Computed values

We ran r²SCAN+rVV10 on LaY₃Se₆ [#11] (at a temperature of 600 K) and found that its 3rd-order/2nd-order force ratio in percent for thermal displacements with classical statistics is 25, its percent 4-phonon contribution to τ⁻¹ of heat-carrying phonons is 9 and its percentage contribution of tunneling to thermal conductivity is 21.

When AgZn₂GaSe₄ [#121] (at a temperature of 300 K) is calculated with r2SCAN, the 3rd-order/2nd-order force ratio in percent for thermal displacements with classical statistics is 22, the percent 4-phonon contribution to τ⁻¹ of heat-carrying phonons is 20 and the percentage contribution of tunneling to thermal conductivity is 4.

When Bi₂MgPtO₆ [#14] (at a temperature of 600 K) is calculated with r2SCAN, the 3rd-order/2nd-order force ratio in percent for thermal displacements with classical statistics is 20, the percent 4-phonon contribution to τ⁻¹ of heat-carrying phonons is 9 and the percentage contribution of tunneling to thermal conductivity is 26.

When Ruddlesden-Popper SrLa₂Al₂O₇ [#139] (at a temperature of 300 K) is calculated with r2SCAN, the 3rd-order/2nd-order force ratio in percent for thermal displacements with classical statistics is 11, the percent 4-phonon contribution to τ⁻¹ of heat-carrying phonons is 13 and the percentage contribution of tunneling to thermal conductivity is 8.

When K2PdP2 [Cmcm] (at 300 K) is calculated with r²SCAN+rVV10, the 3rd-order/2nd-order force ratio in percent for thermal displacements with classical statistics is 22, the percent 4-phonon contribution to τ⁻¹ of heat-carrying phonons is 13 and the percentage contribution of tunneling to thermal conductivity is 10.

We ran r²SCAN+rVV10 on BaMg₂Se₃ [#71] (at a temperature of 300 K) and found that its 3rd-order/2nd-order force ratio in percent for thermal displacements with classical statistics is 20, its percent 4-phonon contribution to τ⁻¹ of heat-carrying phonons is 14 and its percentage contribution of tunneling to thermal conductivity is 6.

When Ti₆O [#163] (at a temperature of 300 K) is calculated with r2SCAN, the 3rd-order/2nd-order force ratio in percent for thermal displacements with classical statistics is 14, the percent 4-phonon contribution to τ⁻¹ of heat-carrying phonons is 2 and the percentage contribution of tunneling to thermal conductivity is 3.

When Be₂PN₃ [#36] (at a temperature of 600 K) is calculated with r2SCAN, the 3rd-order/2nd-order force ratio in percent for thermal displacements with classical statistics is 15, the percent 4-phonon contribution to τ⁻¹ of heat-carrying phonons is 7 and the percentage contribution of tunneling to thermal conductivity is 1.

We ran r²SCAN+rVV10 on Sr2GeSe2S2 [Ama2] (at 600 K) and found that its 3rd-order/2nd-order force ratio in percent for thermal displacements with classical statistics is 26, its percent 4-phonon contribution to τ⁻¹ of heat-carrying phonons is 15 and its percentage contribution of tunneling to thermal conductivity is 27.

When Nd₃MnGaS₇ [#173] (at a temperature of 600 K) is calculated with r2SCAN, the 3rd-order/2nd-order force ratio in percent for thermal displacements with classical statistics is 25, the percent 4-phonon contribution to τ⁻¹ of heat-carrying phonons is 8 and the percentage contribution of tunneling to thermal conductivity is 27.

When Mn2VS4 [P-1] (at 300 K) is calculated with r2SCAN, the 3rd-order/2nd-order force ratio in percent for thermal displacements with classical statistics is 19, the percent 4-phonon contribution to τ⁻¹ of heat-carrying phonons is 9 and the percentage contribution of tunneling to thermal conductivity is 2.

When Hg₂Mo₂O₇ [#2] (at a temperature of 300 K) is calculated with r2SCAN, the 3rd-order/2nd-order force ratio in percent for thermal displacements with classical statistics is 15, the percent 4-phonon contribution to τ⁻¹ of heat-carrying phonons is 18 and the percentage contribution of tunneling to thermal conductivity is 17.

When Na₃BeAlSi₂O₈ [#18] (at a temperature of 600 K) is calculated with r2SCAN, the 3rd-order/2nd-order force ratio in percent for thermal displacements with classical statistics is 21, the percent 4-phonon contribution to τ⁻¹ of heat-carrying phonons is 16 and the percentage contribution of tunneling to thermal conductivity is 41.

We ran r²SCAN+U+rVV10 on W6PCl17 [C2] (at 300 K) and found that its 3rd-order/2nd-order force ratio in percent for thermal displacements with classical statistics is 18, its percent 4-phonon contribution to τ⁻¹ of heat-carrying phonons is 10 and its percentage contribution of tunneling to thermal conductivity is 11.

We ran r2SCAN on Ba₃Ga₂N₄ [#52] (at a temperature of 300 K) and found that its 3rd-order/2nd-order force ratio in percent for thermal displacements with classical statistics is 18, its percent 4-phonon contribution to τ⁻¹ of heat-carrying phonons is 7 and its percentage contribution of tunneling to thermal conductivity is 19.

We ran r2SCAN on V5Se4 [C2/m] (at 300 K) and found that its 3rd-order/2nd-order force ratio in percent for thermal displacements with classical statistics is 17, its percent 4-phonon contribution to τ⁻¹ of heat-carrying phonons is 4 and its percentage contribution of tunneling to thermal conductivity is 1.

When ZnIn2TeS3 [P2/m] (at 300 K) is calculated with r²SCAN+rVV10, the 3rd-order/2nd-order force ratio in percent for thermal displacements with classical statistics is 20, the percent 4-phonon contribution to τ⁻¹ of heat-carrying phonons is 9 and the percentage contribution of tunneling to thermal conductivity is 3.

We ran r²SCAN+U on Ba₄FeRuO₈ [#65] (at a temperature of 600 K) and found that its 3rd-order/2nd-order force ratio in percent for thermal displacements with classical statistics is 23, its percent 4-phonon contribution to τ⁻¹ of heat-carrying phonons is 10 and its percentage contribution of tunneling to thermal conductivity is 16.

We ran r²SCAN+U on BaMn(SO₄)₂ [#148] (at a temperature of 600 K) and found that its 3rd-order/2nd-order force ratio in percent for thermal displacements with classical statistics is 18, its percent 4-phonon contribution to τ⁻¹ of heat-carrying phonons is 21 and its percentage contribution of tunneling to thermal conductivity is 35.

When InV(PO₄)₂ [#12] (at a temperature of 600 K) is calculated with r²SCAN+U, the 3rd-order/2nd-order force ratio in percent for thermal displacements with classical statistics is 18, the percent 4-phonon contribution to τ⁻¹ of heat-carrying phonons is 9 and the percentage contribution of tunneling to thermal conductivity is 9.

We ran r2SCAN on Y₃CuGeS₇ [#173] (at a temperature of 600 K) and found that its 3rd-order/2nd-order force ratio in percent for thermal displacements with classical statistics is 25, its percent 4-phonon contribution to τ⁻¹ of heat-carrying phonons is 13 and its percentage contribution of tunneling to thermal conductivity is 25.

We ran r2SCAN on A15 V₃Ir (at a temperature of 300 K) and found that its 3rd-order/2nd-order force ratio in percent for thermal displacements with classical statistics is 9, its percent 4-phonon contribution to τ⁻¹ of heat-carrying phonons is 4 and its percentage contribution of tunneling to thermal conductivity is 1.

When Zn2TeSe [Cm] (at 600 K) is calculated with r²SCAN+rVV10, the 3rd-order/2nd-order force ratio in percent for thermal displacements with classical statistics is 30, the percent 4-phonon contribution to τ⁻¹ of heat-carrying phonons is 25 and the percentage contribution of tunneling to thermal conductivity is 3.

When BaB₂C₂ [#140] (at a temperature of 600 K) is calculated with r2SCAN, the 3rd-order/2nd-order force ratio in percent for thermal displacements with classical statistics is 18, the percent 4-phonon contribution to τ⁻¹ of heat-carrying phonons is 15 and the percentage contribution of tunneling to thermal conductivity is 2.

When BaSiP2 [C2/c] (at 300 K) is calculated with r²SCAN+rVV10, the 3rd-order/2nd-order force ratio in percent for thermal displacements with classical statistics is 17, the percent 4-phonon contribution to τ⁻¹ of heat-carrying phonons is 17 and the percentage contribution of tunneling to thermal conductivity is 21.

When RuSbAs [#31] (at a temperature of 600 K) is calculated with r2SCAN, the 3rd-order/2nd-order force ratio in percent for thermal displacements with classical statistics is 18, the percent 4-phonon contribution to τ⁻¹ of heat-carrying phonons is 9 and the percentage contribution of tunneling to thermal conductivity is 1.

When CaY₂ZrO₆ [#146] (at a temperature of 300 K) is calculated with r2SCAN, the 3rd-order/2nd-order force ratio in percent for thermal displacements with classical statistics is 15, the percent 4-phonon contribution to τ⁻¹ of heat-carrying phonons is 3 and the percentage contribution of tunneling to thermal conductivity is 3.

When ordered Ga₀.₈₇₅Al₀.₁₂₅Sb [#216] (at a temperature of 300 K) is calculated with r²SCAN+rVV10, the 3rd-order/2nd-order force ratio in percent for thermal displacements with classical statistics is 17 and the percent 4-phonon contribution to τ⁻¹ of heat-carrying phonons is 19.

When MnSnSb₂O₈ [#65] (at a temperature of 600 K) is calculated with r²SCAN+U, the 3rd-order/2nd-order force ratio in percent for thermal displacements with classical statistics is 20, the percent 4-phonon contribution to τ⁻¹ of heat-carrying phonons is 8 and the percentage contribution of tunneling to thermal conductivity is 4.

We ran r2SCAN on La₂ScInO₆ [#14] (at a temperature of 600 K) and found that its 3rd-order/2nd-order force ratio in percent for thermal displacements with classical statistics is 22, its percent 4-phonon contribution to τ⁻¹ of heat-carrying phonons is 13 and its percentage contribution of tunneling to thermal conductivity is 26.

We ran r2SCAN on CuCd₂(PO₄)₂ [#2] (at a temperature of 300 K) and found that its 3rd-order/2nd-order force ratio in percent for thermal displacements with classical statistics is 14, its percent 4-phonon contribution to τ⁻¹ of heat-carrying phonons is 16 and its percentage contribution of tunneling to thermal conductivity is 6.

We ran r2SCAN on ordered Hf₀.₅Ti₀.₅O₂ [#2] (at a temperature of 600 K) and found that its 3rd-order/2nd-order force ratio in percent for thermal displacements with classical statistics is 18, its percent 4-phonon contribution to τ⁻¹ of heat-carrying phonons is 8 and its percentage contribution of tunneling to thermal conductivity is 23.